| Compound | Space group | System | Method | Remark | Energy of substitution [eV] |
|---|---|---|---|---|---|
| cubic Au3TaSe4 | P-43m | Zr-on-Ta substitution (Zr_Ta), 1/4 substitution | HSE06 | doubtful: it includes the strain energy of another functional's geometry | -0.7 |
| α-tungsten trioxide | P4/ncc | Ti-on-W substitution (Ti_W), 1/8 substitution | HSE06 | doubtful: it includes the strain energy of another functional's geometry | 2.9 |
| brownmillerite-type dicalcium aluminate | - | Cd-on-Al substitution (Cd_Al) (4-fold site), 1/8 substitution | r2SCAN | - | 7.5 |
| hexagonal Ga2TeSe | P-6m2 | Sb-on-Te substitution (Sb_Te), 1/8 substitution | PET-OMat-S+D3(BJ) (machine-learned potential) | - | 1.1 |
| orthorhombic Ca2SnSe4 | Pbam | Br-on-Se substitution (Br_Se) (next to 4 Ca and 1 Sn), 1/16 substitution | r²SCAN+SOC | doubtful: it includes the strain energy of another functional's geometry | -0.6 |
| monoclinic MgCd4S2Se3 | Cm | Zn-on-Cd substitution (Zn_Cd) (site 2 of 4), 1/12 substitution | HSE06 | doubtful: it includes the strain energy of another functional's geometry | -0.1 |
| Mg2Ga2Al3 | C2/m | Si substituting for Ga, 1 in 8 | MS-PBEl | doubtful: it includes the strain energy of another functional's geometry | 0.4 |
| MgCu2SiSe4 | Pmn21 | Ge substituting for Si, 1 in 4 | PBEsol | - | 0.5 |
| Cs3PtO4 | I4/mmm | N substituting for O, 1 in 16 | PBEsol | - | 3.3 |
| tetragonal Ta2MoCo9 | P4/mmm | Cu-on-Co substitution (Cu_Co) (site 3 of 4), 1/36 substitution | HSE06 | - | 0.2 |
| CsCl-type IrAl | - | Pd-on-Ir substitution (Pd_Ir), 1/16 substitution | rev-vdW-DF2 | - | 0.5 |
| tetragonal NbRh5Si | P4/mmm | Ir-on-Rh substitution (Ir_Rh) (11-fold site), 1/20 substitution | r2SCAN | - | 0.0 |
| tetragonal yttrium dicarbide | I4/mmm | Hf-on-Y substitution (Hf_Y), 1/8 substitution | HSE06 | - | 1.1 |
| L10 VIr | P4/mmm | W substituting for V, 1 in 16 | r2SCAN | - | 0.6 |
| cubic TiRhCuSn | F-43m | Zr-on-Ti substitution (Zr_Ti), 1/8 substitution | HSE06 | doubtful: it includes the strain energy of another functional's geometry | -0.4 |
| monoclinic MgCd2STe2 | Cm | I-on-Te substitution (I_Te) (next to 2 Cd and 2 Mg), 1/12 substitution | HSE06 | doubtful: it includes the strain energy of another functional's geometry | 1.2 |